DFT results

Within PBEsol on HSE06 geometries, Cl on the O site neighboring N on the O site in monoclinic ZrO$_2$ (charge +3, spin 1/2, on the O site with 3 Zr at a mean 2.09 Å and the O site with 3 Zr at a mean 2.09 Å, about C1 symmetry, nucleus: Zr with 7 O at 2.03 to 2.28 Å, 3.1 Å from the atom with the most spin) is found to have a quadrupolar coupling constant of ⁹¹Zr of -27.4 MHz and a spin density integrated over the atom's Voronoi cell of 0.014 electrons.